First-principles data

M05 run on Be2AlGaSi2As6 in P1 finished: calculated band gap = 2.38 eV
PBE0 run on sodium tantalum iodide NaTaI6 in C2/m finished: calculated band gap = 2.47 eV
PBEsol+DMFT run on intermetallic MnCo3Al2 in P4/mmm finished: calculated band gap = 0.00 eV
r2SCAN meta-GGA run on intermetallic Ru7Ir in I4/mmm finished: calculated band gap = 0.00 eV
B1WC run on SnC2N4 in Pn-3m finished: calculated band gap = 5.24 eV
BLYP run on TiTaPt2AlCu3 in Pmm2 finished: calculated band gap = 0.00 eV
rVV10 run on C10H16O5 in P1 finished: calculated band gap = 5.16 eV
DFT (PBEsol) run on intermetallic NbTaCu2Al4 in C2 finished: calculated band gap = 0.00 eV
HSE06 hybrid DFT run on barium palladium arsenide BaPdAs in P-6m2 finished: calculated band gap = 0.00 eV
EV93 run on RbTaP2O8 in C2/m, +1% uniaxial strain along [001] finished: calculated band gap = 3.71 eV
HSE06 hybrid DFT run on intermetallic Nb3W2Mo3 in Immm, +2% biaxial strain in the (001) plane, other dimensions held finished: calculated band gap = 0.00 eV
DSH run on MgSc2SiS6 in R-3 finished: calculated band gap = 2.54 eV
LDA+U run on Cs2FeBrF6 in I4/mmm finished: calculated band gap = 0.72 eV
MN12-SX run on intermetallic AgCu in P4/mmm, +1% uniaxial strain along [100] finished: calculated band gap = 0.00 eV
DFT (PBEsol) run on In2BAl5N8 in Cm finished: calculated band gap = 1.88 eV
mTASK run on Ta2Te8ICl in C2 finished: calculated band gap = 0.59 eV
HSE06 hybrid DFT run on intermetallic Li4Zn3 in I4/mmm finished: calculated band gap = 0.00 eV
DD-r²SCANH run on HgZn5S4Te2 in R3 finished: calculated band gap = 1.78 eV
AM05 run on intermetallic Pd5AuBi4 in Immm, +2.25% shear strain between [010] and [001] finished: calculated band gap = 0.00 eV
GLLB-SC run on R-Nb2O5 in C2/m, +2.4% uniaxial strain along [001] finished: calculated band gap = 4.91 eV; vs lab value: unstrained Nb2O5 (phase not stated): band gap = 3.49 eV (approximate)
HSE06+D3 run on CSe2 in P42/mnm, at 4 GPa finished: calculated band gap = 1.98 eV
HSE12s run on calcium palladium germanide CaPdGe in P2_1/c, on the lattice of CaPdSi finished: calculated band gap = 0.00 eV
HSE06 hybrid DFT run on sodium barium iron nitride NaBa2Fe2N3 in C2/c finished: calculated band gap = 1.82 eV
HSE06 hybrid DFT run on Pt2CoPdNi4Si4 in Amm2, -0.5% biaxial strain in the (001) plane finished: calculated band gap = 0.00 eV
HSE06 hybrid DFT run on PtCu3Al in Imm2, +1.12% shear strain between [001] and [100] finished: calculated band gap = 0.00 eV
r2SCAN meta-GGA run on Ga2Si2Se7 in C2/m finished: calculated band gap = 0.23 eV
HSE06 hybrid DFT run on magnesium vanadium sulfide MgV2S4 in Pnnm, on the lattice of MgNb2S4 finished: calculated band gap = 0.53 eV
DFT (PBEsol) run on V2CoSn in Immm finished: calculated band gap = 0.00 eV
r²SCAN+D3(BJ)-ATM run on calcium iridium sulfide Ca5Ir3S12 in P-62m finished: calculated band gap = 0.00 eV
MN12-SX run on Mg2Cd2S3Se in Cmm2 finished: calculated band gap = 2.78 eV
BEEF-vdW run on intermetallic Cu7Ag in Fm-3m, on the lattice of Pd7Ag finished: calculated band gap = 0.00 eV
DFT-LDA run on beta-GeTe, at 2 GPa finished: calculated band gap = 0.00 eV; vs lab value: GeTe (amorphous) at ambient pressure: optical gap = 0.7 eV (298 K, Tauc gap)